Simulation summary

When coplanar C_Se–V_Se defect pair in 2D 2H-WSe2 (free-standing monolayer) is calculated with dielectric-dependent range-separated hybrid r2SCAN (remark: a charge is only barely stable), the q_max (stable charge states) is 1 e and the q_min (stable charge states) is -2 e.

When Cl-for-S substitution in a freestanding 1T-phase PtS2 monolayer is calculated with DFT-HSE06, the q_max (stable charge states) is 1 e and the q_min (stable charge states) is -1 e.

We ran DFT-HSE06 on interstitial Co in bixbyite In2O3 in Ia-3 (remark: a lower state may be missing; a further charge may be stable; this method missed its lab check) and found that its highest thermodynamically stable charge state is 3 e and its q_min (lowest stable charge state) is 0.00 e.

We ran r2SCAN with HSE06 band edges on a Nb-on-Al substitution in α-alumina and found that its highest thermodynamically stable charge state is 2 e and its q_min (lowest stable charge state) is -1 e.

When Zr on As's site in As2Se3 in C2/m (on the 4i site with 6 Se neighbours at a mean 2.68 Å) is calculated with DD-RSH-CAM (remark: this method missed its lab check), the highest thermodynamically stable charge state is 1 e and the q_min (lowest stable charge state) is -1 e.

When a C-on-O substitution in wurtzite zinc oxide is calculated with DFT-HSE06 (remark: a further charge may be stable), the highest thermodynamically stable charge state is 4 e and the q_min (lowest stable charge state) is -1 e.

We ran DD-RSH-CAM on an As-on-Al substitution in rhombohedral aluminum fluoride and found that its highest thermodynamically stable charge state is 2 e and its q_min (lowest stable charge state) is -4 e.

When a vanadium-on-Si substitution in alpha-quartz silica is calculated with DD-RSH-CAM (remark: this method missed its lab check), the highest thermodynamically stable charge state is 1 e and the q_min (lowest stable charge state) is -2 e.

We ran DFT-HSE06 on a Si-on-Sb substitution in zinc-blende indium antimonide (remark: this method missed its lab check) and found that its highest thermodynamically stable charge state is 0.00 e and its q_min (lowest stable charge state) is -1 e.

We ran DD-RSH-CAM on a Mg interstitial defect in zinc-blende ZnTe (remark: a lower state may be missing; a further charge may be stable; this method missed its lab check) and found that its highest thermodynamically stable charge state is 2 e.

We ran r2SCAN with HSE06 band edges on Ir on Ga's site in zinc-blende GaAs in F-43m (remark: a charge may not be stable) and found that its highest thermodynamically stable charge state is 2 e.

When a S-on-Ge substitution in GeSi3 in #115 (alloy with ordered site occupancies) is calculated with DD-RSH-CAM (remark: a further charge may be stable; this method missed its lab check), the highest thermodynamically stable charge state is 2 e and the q_min (lowest stable charge state) is 0.00 e.